Calculated properties

LDA predicts that PtCuAl (F-43m) has an E_f of -0.40 eV/atom.
SevenNet-l3i5 (machine-learned potential) predicts that ScCu2InO4 (C2/m) (+3% strain along [001], no Poisson relaxation) has an elastic strain energy of 5.665 meV per atom and an axial stress under uniaxial loading (tensile positive) of 4.340 GPa.